Simulation summary

hydroxylated rutile SnO2(110), with 4.7 terminal OH and 4.7 bridging OH per nm², ordered monolayer of the aminosilane C22H49NSi (O-H* + R-SiMe2(NMe2) → O-SiMe2R* + HNMe2, R = octadecyl) by rev-vdW-DF2 (remark: not checked against measurements; sensitive to the slab's thickness; a small difference, which magnifies errors) => differential reaction energy per molecule from 2.33 to 3.11 molecules/nm² (negative = favorable) -0.6 eV
substitutional F on the O site in amorphous In-Ga-O (In:Ga = 1:2), O site originally coordinated by three Ga atoms at 1.88, 1.91 and 1.95 Å by HISS (remark: a learned potential made the glass; not checked against measurements; one site in one model) => Fermi level, counted upwards from the conduction band minimum, at which the ion takes two electrons and parts into a neutral O vacancy and a distant ion (charge +1) 0.47 eV
4H-silicon carbide (No. 186), nearest-neighbor Al_{Si}–B_{C} pair, 4H polytype, charge -1, spin 1/2, on the hexagonal site of Si and the quasi-cubic site of C, about Cs symmetry, nucleus: Al with 3 C at 1.96 Å and 1 B at 2.12 Å, part of the defect, 2.12 Å from the atom with the most spin by DFT-HSE06 (remark: the isotropic part lacks core polarization) => smallest-magnitude principal value of the ²⁷Al hyperfine tensor 43.0 MHz, principal ²⁷Al hyperfine coupling of second-largest magnitude 43.1 MHz, largest-magnitude principal value of the ²⁷Al hyperfine tensor 129 MHz
*Hf(NH)I + *H → *Hf(NH) + *HI on the mixed Hf/N-terminated HfN(100) surface by harmonic transition-state theory on RPBE//rev-vdW-DF2 (remark: freeing the products takes more than this barrier; probably too high; only an estimate, as no saddle converged; a reactant or product has no intact minimum) => log10 of the forward rate constant in site⁻¹ s⁻¹ at 200 °C and unit coverages -19.5, log10 of the forward rate constant in site⁻¹ s⁻¹ at 300 °C and unit coverages -13.5, log10 of the forward rate constant in site⁻¹ s⁻¹ at 400 °C and unit coverages -9.3
shorted capacitor of wurtzite Al0.67Sc0.33N (0001) on Pt(111) and under W-ended WN(0001), 8 cation planes thick, ordered alloy with zigzag chains of the rarer cation, fcc Pt and NiAs-type WN strained to fit the film, abrupt single-domain model, at the top electrode by PBEsol on r²SCAN+rVV10 geometries (remark: the same calculation in r2SCAN+rVV10 missed its lab check; includes any change in the interface's bonding) => change in electron Schottky barrier height on polarization reversal (P away from minus toward the electrode) -0.66 eV
cubic nickel(354) surface (No. 225), miscut from (111), without reconstruction by r²SCAN+rVV10 on rescaled PBEsol geometries (remark: not checked against measurements) => surface formation energy 2.7 J m-2 [measured: Ni (Fm-3m): mean surface energy 1.94 J/m² (at melting point, in vacuum, zero creep)]
monoclinic hafnia, nearest-neighbor S_{O}–Cu_{i} pair, charge +2, spin 1/2, on the O site with 3 Hf at a mean 2.08 Å, about C1 symmetry, nucleus: O with 3 Hf at 2.08 to 2.10 Å, 4.67 Å from the atom with the most spin by r²SCAN on HSE06 geometries (remark: in a test radical the isotropic part was over 25% off the all-electron value) => ¹⁷O hyperfine coupling (Axx + Ayy + Azz)/3 -7.08 MHz, anisotropic part b of the ¹⁷O hyperfine interaction (A∥ = a_iso + 2b) -3.25 MHz
2H-molybdenum disulphide, nearest-neighbor Cl_{S}–O_{S} pair, 2H, expt. lattice constants, q = 0, Cs defect symmetry by DFT-r2SCAN => interatomic distance d_O–Mo from the defect O, averaged over 3 adjacent Mo atoms 2.047 Å, total spin magnetic moment 1 μ_B